First-principles data

- InAlN2 in R-3m: PBEsol+D3(BJ) calculated E_gap 2.11 eV; vs lab value: Al0.5In0.5N (alloy, wurtzite, P63mc): optical gap 2.56 eV (film, sputtered on sapphire, degenerate n-type 10^20-10^21 cm-3, Burstein-Moss shifted)
- CoCu4Sn in F-43m: AM05+SOC (remark: not the ground state; doubtful) maximum local spin moment 1.322 μ_B
- V6RhNi in Pm-3: HSE06 mean atomic volume 12.7 Å3/atom
- Co2Al3 in P-3m1: GGA-PBEsol mean atomic volume 13.3 Å3/atom